First-principles data

Q: What does r2SCAN+rVV10 give for a neutral oxygen monovacancy (V_O) in tetragonal Ba2Fe2OS2F2 [I4/mmm, No. 139] (36-atom cell, from the pure elements) (remark: doubtful: it includes the strain energy of another functional's geometry)?
A: The formation energy is 4.14 eV.

Q: What does PET-OMat-S (machine-learned potential) give for a neutral interstitial hydrogen atom (H_i) in hexagonal Zr6RhAl2 [P-62m, No. 189] (27-atom cell, from the pure elements)?
A: The formation energy is -0.71 eV.

Q: What does r2SCAN+D3(BJ) give for a neutral sulfur monovacancy (V_S) (site 8 of 10) in rhombohedral W4MoS10 [R3m, No. 160] (45-atom cell, from the pure elements)?
A: The formation energy is 3.49 eV.

Task: estimate the MACE-MPA-0 (machine-learned potential) result for neutral antisite tin on the rhodium sublattice (Sn_Rh) (10-fold site) in hexagonal HfRhSn [P-62c, No. 190] (36-atom cell, from the pure elements).
Answer: formation energy 2.39 eV

Q: What does N12 give for a neutral platinum monovacancy (V_Pt) in tetragonal lithium hexafluoroplatinate(IV) [P4_2/mnm, No. 136] (36-atom cell, from the pure elements) (remark: doubtful: it includes the strain energy of another functional's geometry)?
A: The formation energy is 10.28 eV.

Task: estimate the PBEsol result for neutral antisite platinum on the magnesium sublattice (Pt_Mg) in tetragonal MgZr2Pt [P4mm, No. 99] (32-atom cell, from the pure elements).
Answer: formation energy -1.34 eV

Task: estimate the r2SCAN result for a neutral V-on-Ti antisite in Ti2VAu [P42/mmc] (32-atom cell, from the pure elements).
Answer: formation energy 0.38 eV

Q: What does PET-OMat-S (machine-learned potential) give for a neutral selenium monovacancy (V_Se) (site 2 of 3) in triclinic Cd4HgS2Se3 [P1, No. 1] (30-atom cell, from the pure elements)?
A: The formation energy is 1.87 eV.

Q: What does rVV10 give for a neutral Al-on-Ni antisite in NiCu2Al [I-4m2] (32-atom cell, from the pure elements) (remark: doubtful: it includes the strain energy of another functional's geometry)?
A: The formation energy is 0.68 eV.

Task: estimate the HSE06 result for neutral antisite indium on the lanthanum sublattice (In_La) (10-fold site) in rhombohedral La4Zn2In [R-3m, No. 166] (28-atom cell, from the pure elements) (remark: doubtful: it includes the strain energy of another functional's geometry).
Answer: formation energy -0.29 eV

Task: estimate the r2SCAN result for a neutral Li vacancy in LiSrP [P4/nmm] (24-atom cell, from the pure elements).
Answer: formation energy 1.98 eV

Task: estimate the SevenNet-0 (machine-learned potential) result for a neutral Ni-on-Co antisite (next to 6 Co, 1 Mo, 2 Ni and 3 Ti) in Ti2MoCo6Ni3 [R3m] (36-atom cell, from the pure elements).
Answer: formation energy -0.18 eV